DFT results

## alpha-ZnSO₄, substitutional As on the O site (site 2 of 3), with 3.12% arsenic
r²SCAN results
net spin magnetic moment per cell: 1 Bohr magnetons
maximum local spin moment: 0.423 Bohr magnetons

## Sr4BiP2 in I-42d
HSE03 results
DOS within ~0.4 eV of E_F: 0.672 states/eV per atom
Hill shear modulus: 11.80 GPa
polycrystalline Young's modulus (Hill): 31.63 GPa
C11: 61.06 GPa
C12: 22.37 GPa
C13: 12.47 GPa

## TaMoSe4 in Pmma
HSE06+D3(BJ) results
remark: doubtful: the cell's symmetry or starting geometry may have kept it from a lower structure
DOS within ~0.4 eV of E_F: 0.364 states/eV per atom

## monoclinic In2 Ti5 in C2/m, No. 12, substitutional Ga on the In site, 1 of 8 replaced
HSE06 results
DOS within ~0.4 eV of E_F: 0.627 states/eV per atom

## monoclinic Mo2 Nb1 S10 Ti2 in Cm, No. 8
HSE06+D3(BJ) results
calculated energy band gap: 0.00 eV

## (112̄0) rhombohedral Mg1 Rh4 Zn3 surface in R3̄m, No. 166, film thickness 6.4 Å
r²SCAN results
vacuum work function: 4.68 eV

## orthorhombic Au5 Ca6 Cu1 in Cmmm, No. 65, neutral Ca-on-Au antisite defect (site 1 of 3), 36-atom simulation cell
HSE06 results
DOS within ~0.4 eV of E_F: 0.561 states/eV per atom

## FeNi5 in Cmmm, (010) surface, 15.6 Å film
PBEsol results
net magnetization: 0.99 μB per atom

## AuAlClBr3, Se substituting for Br (site 2 of 3) in a sheet, 1 in 18
r²SCAN results
remark: doubtful
VBM depth below vacuum: 6.97 eV

## cubic Ir1 Li1 Sn1 Ti1 in F4̄3m, No. 216
WC results
strong-absorption onset (α = 10 μm⁻¹): 1.530 eV
R(589 nm): 58.23 %
589 nm refractive index: 5.155
extinction coefficient at 589 nm: 3.388
193 nm refractive index: 1.724
extinction coefficient at 193 nm: 2.267

## (100) monoclinic Ag2 Al1 surface in C2/c, No. 15, film thickness 10.6 Å
PBEsol results
surface energy σ: 1.21 J m-2

## triclinic Cl2 Pt1 Te1 in P1̄, No. 2
rVV10 results
bulk modulus: 30 GPa

## N3 V4, (100)-cut slab, thickness ≈ 8 Å
HSE06 results
calculated energy band gap: 0.00 eV

## orthorhombic Hf2 O8 Ti1 V1 in Pmmm, No. 47
HSE06 results
calculated highest occupied to lowest unoccupied eigenvalue gap: 2.477 eV
maximum local spin moment: 0.892 Bohr magnetons

## orthorhombic Ga1 Ta1 V1 in Imma, No. 74
r²SCAN results
average volume per atom: 15.1 Å³ per atom

## CrRuIr6 in P4/mmm, Co substituting for Ru, 1 in 4
PBEsol results
remark: doubtful
substitutional energy: -0.01 eV